Simulation summary

Within MACE-MPA-0 (machine-learned potential), InLuOSe2 (P4/nmm) is found to have an atomic volume of 21.3 Å³/atom.